r2SCAN+rVV10 with HSE06 band edges run on AgGaTe2 [I-42d], Mn on Ga's site, in the growth that favours it most (remark: further charges may be stable) finished: defect formation enthalpy with the Fermi energy at midgap = 0.13 eV
r2SCAN+rVV10 with HSE06 band edges run on C12H16CaK2N12O16 [C2/m, No. 12], antisite O on the N sublattice, Wyckoff 4g, x = 0, y = 0.15, z = 0, equilibrium with the decomposition phases finished: defect formation enthalpy with the Fermi energy at midgap = 1.59 eV
r2SCAN with HSE06 band edges run on PbUO8Se2 [Pmc21, No. 26], U-site Nb, under the most favorable growth conditions for the defect finished: defect formation enthalpy with the Fermi energy at midgap = 1.97 eV
r2SCAN with HSE06 band edges run on Zn3BeO4 [Pmn21], Gd on Zn's site, site 2a at 0 0.15 0, in the growth that favours it most (remark: further charges may be stable) finished: defect formation enthalpy with the Fermi energy at midgap = 0.20 eV
r2SCAN with HSE06 band edges run on ordered Sn0.5Ge0.5O2 [Cmmm, No. 65], O-site Cl, Wyckoff 4i, x = 0, y = 0.32, z = 0, growth conditions giving the defect its lowest formation energy (remark: further charges may be stable) finished: defect formation enthalpy with the Fermi energy at midgap = 1.32 eV
r2SCAN with HSE06 band edges run on GaZnON [Pca21, No. 29], N-site S, equilibrated with the crystal's decomposition phases finished: defect formation enthalpy with the Fermi energy at midgap = 0.82 eV
r2SCAN with HSE06 band edges run on cristobalite-type BAsO4, B interstitial, under the most favorable growth conditions for the defect (remark: further charges may be stable) finished: defect formation enthalpy with the Fermi energy at midgap = 3.07 eV
r2SCAN+rVV10 with HSE06 band edges run on Sc2CF2 [P-3m1], F on C's site, in the growth that favours it most (remark: further charges may be stable) finished: defect formation enthalpy with the Fermi energy at midgap = -0.86 eV